RuC (F-43m) by r²SCAN -> rigidity modulus 75 GPa, Young modulus 205 GPa
Pd5Ba (21-31) (#191) by r²SCAN -> vacuum work function 3.89 eV
lithium gallium selenide (LiGaSe2) (#10), (001) facet by r2SCAN+rVV10 -> ionization potential 6.17 eV
monoclinic scandium oxyfluoride by r²SCAN -> incompressibility 156 GPa
Zn19AgGe20N40 (#1), neutral vacancy on the nitrogen sublattice by r²SCAN -> total magnetic moment difference (cell with one vacancy minus perfect cell) -1 μB
W2NbB (111) (#63) by PBEsol -> vacuum work function 4.69 eV
Tb5Ag2Sb (Pna21), (111) surface by r2SCAN+rVV10 -> surface energy σ 1.19 J m⁻²
Bi2Se (P-3m1) by r2SCAN+rVV10 -> formation energy per atom -0.23 eV/atom
Hf5Mg3O13 (40-41) (#148) by r²SCAN -> ionization potential 6.44 eV
Sc2WRe5N12 (Amm2) by r²SCAN -> formation energy per atom -0.67 eV/atom
AgMgIn2V3O12 (C2/c), elements: metals by PBEsol -> formation energy E_f of the most favorable swap defect between two different elements -0.02 eV
sodium pyrosulfate (Na2S2O7) (#2) by r²SCAN -> formation energy per atom -1.74 eV/atom
Be2Fe (#156) by r²SCAN -> ρ 4.66 g/cm3, decomposition energy (negative if stable) 74 meV/atom, cohesive energy Ec 4.25 eV/atom, density of states at the Fermi level 0.31 per eV per atom; vs measured: Be2Fe (P63/mmc): density = 4.632 g/cm³ (X-ray density)
TaNF2 (#62) by HSE06 -> computed direct gap Eg^dir 3.06 eV, computed Eg (with SOC) 2.73 eV
Ti7Al4Bi2 (P21/m) by r²SCAN -> formation energy per atom -0.34 eV/atom
HfMo2O8 (P213), (111) surface by r²SCAN -> surface energy σ 0.58 J m⁻²
Hf2MgON2 (#129) by r²SCAN -> cell volume per atom 11.1 Å3/atom
KMgTeCl (P21/c) by r2SCAN+rVV10 -> cell volume per atom 29.8 Å3/atom
TiMn5Ca6O18 (#14) by r2SCAN+U -> cell volume per atom 10.4 Å3/atom
HfRuIrIn (F-43m), (100) surface by r²SCAN -> vacuum work function 3.74 eV
Ca3GeSe3S (I-4) by G0W0 with spin-orbit coupling -> computed energy band gap 2.18 eV
Al15Co16B (#225) by r²SCAN -> cell volume per atom 11.1 Å3/atom
Ta2BaS4 (#57) by r2SCAN+rVV10 -> net spin moment 0.00 Bohr magnetons per atom
CoNiRhZn (F-43m) by r²SCAN -> ρ 9.62 g/cm3, decomposition energy (negative if stable) 113 meV/atom, cohesive energy Ec 4.19 eV/atom, density of states at the Fermi level 1.29 per eV per atom
CsRh3O6 (C2/m) by r²SCAN -> ρ 5.28 g/cm3, decomposition energy (negative if stable) 28 meV/atom, cohesive energy Ec 4.50 eV/atom, density of states at the Fermi level 0.75 per eV per atom
MnAg2TeO6 (0001) (#182) by the study of adsorption in HSE06 (starting from r2SCAN's structures) -> ΔE_ads(CO) at the HSE06 level -0.73 eV
Zn7Mg4O11 (#9) by r²SCAN -> ρ 4.67 g/cm3, decomposition energy (negative if stable) 37 meV/atom, cohesive energy Ec 4.27 eV/atom
Zr11Lu2C12 (#147) by r²SCAN -> ρ 7.18 g/cm3, decomposition energy (negative if stable) 23 meV/atom, cohesive energy Ec 7.42 eV/atom, density of states at the Fermi level 0.15 per eV per atom
Pa2SrO6 (051) (#71) by r²SCAN -> surface energy σ 0.93 J m⁻²
zinc nitride (Zn3N2) (#164) by r²SCAN -> ρ 5.75 g/cm3, decomposition energy (negative if stable) 43 meV/atom, cohesive energy Ec 2.78 eV/atom; vs measured: Zn3N2 (cubic, Ia-3): density = 6.22 g/cm³ (298 K)
Ga2ZnCu4GeS8 (#111) by r2SCAN+rVV10 -> cell volume per atom 18.3 Å3/atom
TlSbO4 (010) (#13) by r²SCAN -> surface energy σ 0.62 J m⁻²